First-principles data

brookite TiO2 (space group Pbca), (010) surface, 9.2 Å film by WC (remark: doubtful: it includes the strain energy of another functional's geometry) => specific surface energy 1.14 J/m^2; vs observed: TiO2 (brookite, Pbca): mean surface energy 1 J/m² (calorimetry)
PbGeBr2I2 (space group P2/m), sheet, 1 layer by rVV10 => VBM depth below vacuum 6.44 eV
Mg2SnSiN4 (space group Pc) by SevenNet-0 (machine-learned potential) => Θ_D (elastic) 597.8 K
Al5NP4 (space group Imm2), (100) surface, 3.7 Å film by PBE => VBM depth below vacuum 5.94 eV
Hf2S2SeTe (space group Pm), 2D form, 1L by LDA (remark: doubtful: it includes the strain energy of another functional's geometry) => E_form -1.32 eV per atom
TiSnS2Se2 (space group Pm) by LDA => electronic DOS in a window of about ±0.2 eV centered on the Fermi energy 0.281 states/eV per atom
Ti5SnN6 (space group C2/m), point defect V_N (q = 0) (next to 2 Sn and 4 Ti), 24-atom cell, chemical potentials of the pure elements by PET-OMat-S (machine-learned potential) => E_f 0.91 eV
(11-20) beta-MoB2 surface, d_slab = 9.1 Å by PBEsol => electron work function 4.84 eV
TaNbSi (space group P3m1), (11-20) surface, 5.0 Å film by PBE => electron work function 4.14 eV
TiNbGeSi3 (space group C2) by PBEsol => electronic DOS in a window of about ±0.2 eV centered on the Fermi energy 0.262 states/eV per atom
(010) SnSiO4 surface (space group Cmmm), d_slab = 6.4 Å by rigid-ion Morse (force field) => specific surface energy 1.79 J/m^2
Al2CTe (space group R3m), point defect H_i (q = 0), 28-atom cell, chemical potentials of the pure elements by vdW-DF (remark: doubtful: it includes the strain energy of another functional's geometry) => E_f 0.46 eV
(100) TiGeSi surface (space group Fdd2), d_slab = 4.9 Å by PET-OMAD-S (machine-learned potential) => specific surface energy 1.45 J/m^2
InGa3Te2Se2 (space group P3m1), As substituting for Se (next to 3 Ga), 1 in 8 by r2SCAN+D3(BJ) => lattice parameter a 4.000 Å, cell parameter along the c axis 16.37 Å, doped-site bond distance d_avg, averaged over the 3 nearest neighbours 2.457 Å, ΔV_atom/V_atom -1.059 %
(100) IrPtGeSi surface (space group Pmn21), d_slab = 7.2 Å by PBEsol => electronic DOS in a window of about ±0.2 eV centered on the Fermi energy 0.506 states/eV per atom
(010) Ga2AlN3 surface (space group Imm2), d_slab = 9.5 Å by PBE+D3(BJ) => EA 3.72 eV